Simulation summary

We ran HSE06 (partly with r2SCAN force constants) + T-matrix and Boltzmann transport on substitutional F on the N site (F_N) in wurtzite GaN (uncharged, F shifted off its lattice site, akin to an interstitial next to a vacancy, 1E20 defects per cm³, temperature 300 K, relaxation-time approx.) (remark: the same calculation in r2SCAN missed its lab check; rough, as an atom is too loosely held to be harmonic) and found that its phonon frequency (below which 50% of the heat is carried) is 2.9 THz and its phonon mean free path (below which 50% of the heat is carried) is 110 nm.
When Cu on Mg's site in MgO (Fm-3m) (charge -1, no free-carrier scattering, 1e20 defects/cm³, 300 K, relaxation-time approximation) is calculated with HSE06 (partly with r2SCAN force constants) + T-matrix and Boltzmann transport (remark: the same calculation in r2SCAN missed its lab check on dopants that give free carriers; the defect's scattering is probably a little low), the phonon frequency (below which 50% of the heat is carried) is 6.5 THz and the phonon mean free path (below which 50% of the heat is carried) is 31 nm.
We ran r2SCAN + Boltzmann transport (3- and 4-phonon and isotope scattering) on wurtzite InN (at 300 K within the relaxation time approximation) and found that its phonon frequency (below which 10% of the heat is carried) is 0.75 THz, its phonon frequency (below which 50% of the heat is carried) is 2.6 THz and its phonon frequency (below which 90% of the heat is carried) is 4.8 THz.
We ran PBEsol (partly with r2SCAN force constants) + T-matrix and Boltzmann transport on a Na substitutional (Na_C) in diamond (C) (charge state +1, 2 unpaired electrons, free-carrier scattering neglected, defect concentration 1 × 10²⁰ cm⁻³, T = 300 K, RTA) (remark: the same calculation in r2SCAN missed its lab check on dopants that give free carriers; leaves out scattering by the defect's spin or reorientation; rough, as its spin state depends on the k-points; sensitive to a small gap between the defect's levels) and found that its phonon frequency (below which 50% of the heat is carried) is 9.5 THz and its phonon mean free path (below which 50% of the heat is carried) is 250 nm.
We ran HSE06 (partly with r2SCAN force constants) + T-matrix and Boltzmann transport on substitutional Zr on the Si site (Zr_Si) in 4H-SiC (P63mc, hexagonal) (4H polytype, quasi-cubic Si site, charge q = 0, defect density 1 × 10²⁰ cm⁻³, T = 300 K, within the RTA) (remark: the same calculation in r2SCAN missed its lab check; from a small supercell, whose images affect the defect strongly) and found that its phonon frequency (below which 50% of the heat is carried) is 2.6 THz and its phonon mean free path (below which 50% of the heat is carried) is 1300 nm.
When a Cu atom occupying a B lattice site in zincblende boron nitride (charge -2, no free-carrier scattering, 1e20 defects/cm³, 300 K, relaxation-time approximation) is calculated with r2SCAN + T-matrix and Boltzmann transport (remark: this method missed its lab check on dopants that give free carriers; the defect's scattering is probably a little low), the phonon frequency (below which 50% of the heat is carried) is 10 THz and the phonon mean free path (below which 50% of the heat is carried) is 110 nm.
We ran PBEsol (partly with r2SCAN force constants) + T-matrix and Boltzmann transport on substitutional As on the P site (As_P) in ZB InP (neutral defects, 1 × 10²⁰ cm⁻³, 300 K, RTA) (remark: the same calculation in r2SCAN missed its lab check) and found that its phonon frequency (below which 50% of the heat is carried) is 1.3 THz and its phonon mean free path (below which 50% of the heat is carried) is 400 nm.
When substitutional Mo on the Al site (Mo_Al) in sapphire (Al2O3) (RTA at 300 K, 1×10^20 uncharged defects per cm³, each with 3 unpaired electrons) is calculated with r2SCAN + T-matrix and Boltzmann transport (remark: this method missed its lab check; leaves out scattering by the defect's spin or reorientation), the phonon frequency (below which 50% of the heat is carried) is 4.1 THz and the phonon mean free path (below which 50% of the heat is carried) is 47 nm.
We ran HSE06 (partly with r2SCAN force constants) + T-matrix and Boltzmann transport on a H interstitial defect (H_i) in beta-Si3N4 (charge state -1, free-carrier scattering neglected, defect concentration 1 × 10²⁰ cm⁻³, T = 300 K, RTA) (remark: the same calculation in r2SCAN missed its lab check on dopants that give free carriers; the defect's scattering is probably a little low; this method makes the pure crystal's conductivity far too high) and found that its phonon frequency (below which 50% of the heat is carried) is 4.1 THz and its phonon mean free path (below which 50% of the heat is carried) is 330 nm.
We ran HSE06 (partly with r2SCAN force constants) + T-matrix and Boltzmann transport on substitutional W on the In site (W_In) in bixbyite In2O3 (1 × 10²⁰ cm⁻³ defects in the +3 charge state on C2 indium sites, relaxation time approximation at 300 K, excluding phonon scattering by free carriers) (remark: the same calculation in r2SCAN missed its lab check on dopants that give free carriers; the defect's scattering is probably a little low) and found that its phonon frequency (below which 50% of the heat is carried) is 1.2 THz and its phonon mean free path (below which 50% of the heat is carried) is 170 nm.
When substitutional H on the O site (H_O) in wurtzite ZnO (P63mc, hexagonal) (charge state +1, free-carrier scattering neglected, defect concentration 1 × 10²⁰ cm⁻³, T = 300 K, RTA) is calculated with r2SCAN + T-matrix and Boltzmann transport (remark: this method missed its lab check on dopants that give free carriers; the defect's scattering is probably a little low; rough, as an atom is too loosely held to be harmonic), the phonon frequency (below which 50% of the heat is carried) is 2.5 THz and the phonon mean free path (below which 50% of the heat is carried) is 32 nm.
When substitutional Pb on the Al site (Pb_Al) in wurtzite AlN (P63mc, hexagonal) (charge state -1, free-carrier scattering neglected, defect concentration 1 × 10²⁰ cm⁻³, T = 300 K, RTA) is calculated with r2SCAN + T-matrix and Boltzmann transport (remark: this method missed its lab check on dopants that give free carriers; the defect's scattering is probably a little low), the phonon frequency (below which 50% of the heat is carried) is 7.0 THz and the phonon mean free path (below which 50% of the heat is carried) is 42 nm.
We ran PBEsol (partly with r2SCAN force constants) + T-matrix and Boltzmann transport on substitutional Hf on the Zn site (Hf_Zn) in ZnInGaO4 (R3m, rhombohedral) (modeled as ordered, q = +2 defects at 1E20/cm³, 300 K, single-mode relaxation-time approximation, no phonon scattering by electrons or holes) (remark: the same calculation in r2SCAN missed its lab check on dopants that give free carriers; the defect's scattering is probably a little low; the real, disordered material conducts heat much less well) and found that its phonon frequency (below which 50% of the heat is carried) is 1.3 THz and its phonon mean free path (below which 50% of the heat is carried) is 220 nm.
We ran HSE06 (partly with r2SCAN force constants) + T-matrix and Boltzmann transport on interstitial Li in wurtzite BeO (P63mc) (charge +1, no free-carrier scattering, 1e20 defects/cm³, 300 K, relaxation-time approximation) (remark: the same calculation in r2SCAN missed its lab check on dopants that give free carriers; the defect's scattering is probably a little low) and found that its phonon frequency (below which 50% of the heat is carried) is 8.2 THz and its phonon mean free path (below which 50% of the heat is carried) is 84 nm.
We ran PBEsol (partly with r2SCAN force constants) + T-matrix and Boltzmann transport on a H interstitial defect (H_i) in ZB GaAs (charge state +1, free-carrier scattering neglected, defect concentration 1 × 10²⁰ cm⁻³, T = 300 K, RTA) (remark: the same calculation in r2SCAN missed its lab check on dopants that give free carriers; the defect's scattering is probably a little low; from a small supercell, whose images affect the defect strongly; rough, as an atom is too loosely held to be harmonic) and found that its phonon frequency (below which 50% of the heat is carried) is 1.8 THz and its phonon mean free path (below which 50% of the heat is carried) is 98 nm.
We ran r2SCAN + T-matrix and Boltzmann transport on substitutional Zr on the Ga site (Zr_Ga) in corundum-type Ga2O3 (charge state +1, free-carrier scattering neglected, defect concentration 1 × 10²⁰ cm⁻³, T = 300 K, RTA) (remark: this method missed its lab check on dopants that give free carriers; the defect's scattering is probably a little low) and found that its phonon frequency (below which 50% of the heat is carried) is 2.5 THz and its phonon mean free path (below which 50% of the heat is carried) is 65 nm.